The (100) surface of Ga₈Al₃ intermetallic in C2/m (8.5 Å film) was studied in TM (remark: doubtful: the cells may differ in a second way, such as a distortion that only some of them made, so their differences needn't come from the stated change), where its work function φ equals 4.33 eV.
Within rVV10, a sheet of Hf2TiTe6 in R-3 (1 layer) (remark: doubtful) is found to have a work function φ of 4.89 eV.